DFT results

* film of Hf(0001) on Ru(10-10), fit 3: r²SCAN+rVV10 ideal work of separation 5.93 J/m², closest atomic contact across the interface 2.57 Å, contact potential difference -0.226 eV
* tetragonal Nb5Te4 in I4/m: r2SCAN net spin moment 0.00 Bohr magnetons per atom
* WSe2(0001) covered by SnO2(101): r²SCAN+rVV10 with HSE06 band edges valence band step from WSe2 to SnO2 -2.66 eV, conduction band step from WSe2 to SnO2 -1.22 eV
* R-3m Ca2Pt3O8(0001) on P63/mmc MoTe2(0001): r²SCAN+rVV10 ideal work of separation 0.413 J/m², closest atomic contact across the interface 3.36 Å, interface dipole -1.45 eV
* film of Nb3Si2(100) on Au(111): r²SCAN+rVV10 ideal work of separation 3.26 J/m², closest atomic contact across the interface 2.44 Å, contact potential difference -1.82 eV
* Ag2BaSnSe4(010) covered by KHoS2(0001): r²SCAN+rVV10 with HSE06 band edges (remark: 4f levels left out) valence band step from Ag2BaSnSe4 to KHoS2 0.609 eV, conduction band step from Ag2BaSnSe4 to KHoS2 2.92 eV
* Pt(100) deposited on SnO(001): r²SCAN+rVV10 with HSE06 band edges (remark: this method failed a lab check: a barrier's change between two metals on one substrate) n-type Schottky barrier height 0.188 eV, p-type Schottky barrier height 0.0539 eV
* Sn(100) deposited on cubic GeTe(110): r²SCAN+rVV10 with HSE06 band edges (remark: this method failed a lab check: a barrier's change between two metals on one substrate) n-type Schottky barrier height 0.286 eV, p-type Schottky barrier height -0.00466 eV